| compound | symmetry | case | functional | remark | substitution energy E_sub [eV] |
|---|---|---|---|---|---|
| SnPtSe₄ | Imma, no. 74 | platinum-site iron, 1 in 4 | revTPSS | doubtful: it includes the strain energy of another functional's geometry | 0.80 |
| CoNiSi₄ | R3̄m, no. 166 | cobalt-site platinum, 1 in 4 | PET-OMat-S (machine-learned potential) | - | 0.31 |
| W₂Mo₂S₃Se₅ | P3m1, no. 156 | tungsten-site indium (next to 6 Se), 1 in 6 | PBE+D3(BJ) | - | 4.24 |
| Zn₃SSe₂ | P3m1, no. 156 | selenium-site chlorine (site 1 of 2), 1 in 8 | MACE-MPA-0 (machine-learned potential) | - | 0.18 |
| Co9S8 | Fm-3m | Ga substituting for Co (6-fold site), 1 in 18 | PET-OMat-S (machine-learned potential) | - | 0.74 |
| Pb₃ZrTi₂O₉ | Cmm2, no. 35 | titanium-site aluminum, 1 in 4 | r2SCAN | - | 3.07 |
| Hf₂SSeTe₂ | P3m1, no. 156 | hafnium-site niobium (site 2 of 4), 1 in 12 | PET-OMAD-S (machine-learned potential) | doubtful: it includes the strain energy of another functional's geometry | 1.23 |
| Ga₃AlO₆ | Cm, no. 8 | gallium-site indium (site 3 of 3), 1 in 9 | r2SCAN | doubtful: it includes the strain energy of another functional's geometry | 1.62 |
| CrFeB4 | P-6m2 | Co substituting for Fe, 1 in 4 | SevenNet-0 (machine-learned potential) | - | 0.09 |
| GeSiO₄ | P4̄2₁m, no. 113 | germanium-site tin, 1 in 4 | PET-OMAD-S+D3(BJ) (machine-learned potential) | - | 0.91 |
| β-tin Si | I41/amd | As substituting for Si, 1 in 32 | PBE | - | 0.33 |
| MnAl₂O₄ spinel | Fd3̄m, no. 227 | manganese-site silver, 1 in 8 | AM05 | doubtful: it includes the strain energy of another functional's geometry | 3.14 |
| FeNiB2 | Amm2 | Cu substituting for Ni, 1 in 6 | MACE-MPA-0 (machine-learned potential) | - | 0.94 |
| Al2NP | P3m1 | Si substituting for P, 1 in 9 | SCAN | doubtful: it includes the strain energy of another functional's geometry | 2.74 |
| Cu₂ZnSnSe₄ | I4̄2m, no. 121 | tin-site indium, 1 in 4 | PBEsol | - | -0.37 |
| GeSi₉ | R3m, no. 160 | silicon-site magnesium (site 4 of 9), 1 in 36 | PBEsol | doubtful | 2.02 |